formula, symmetry, system, theory, heat of formation [eV atom⁻¹]
CoNi3Si8, Pm-3m, -, r²SCAN, -0.40
FeCo5Ge2, P4/mmm, -, r²SCAN, -0.11
ScGa3O6, Cm, -, r²SCAN, -2.50
KMo5SeS9, P-1, -, r²SCAN, -0.93
CdP2H, C2221, -, r²SCAN, -0.11
Ir2B, P63/mmc, -, r²SCAN, -0.16
Sr2CrGeO6, Fm-3m, -, r2SCAN+U, -2.57
MnVO3-I, -, -, r2SCAN+U, -2.33
Y6Ti17O43, F-43m, -, r²SCAN, -3.42
CaTaSiO4N, C2/c, -, r²SCAN, -2.74
Th3As, Pbcm, without spin polarization, r²SCAN, -0.70
K7LiPb8O12, P1, -, r²SCAN, -1.41